Computed values

| Crystal | Space group | Case | Method | Work function [eV] |
|---|---|---|---|---|
| Ti2Pt2InBi | No. 122 | (1 1 0) surface plane, thickness t = 8.8 Å | rMS-RPBEl | 3.9 |